Simulation summary

Formula; Space group; Theory; Remark; Calculated band gap [eV]
Na₂Al₂Si₃O₁₀; #2; an optimally tuned hybrid; -; 8.80
RbPrSe2; R-3m; HSE06; 4f levels left out; 2.63
La₂CI₂; #166; HSE06; -; 0.97
SrPdSb; #62; r2SCAN+rVV10; -; 0.00
ThIr3Si2; Imma; r2SCAN; -; 0.00
SrBNCl2; P3m1; GW (G0W0 from r2SCAN); -; 5.79
BaSnOI₂; #12; r2SCAN+rVV10; -; 2.51
ordered AgI₀.₅Br₀.₅; #141; HSE06; -; 1.88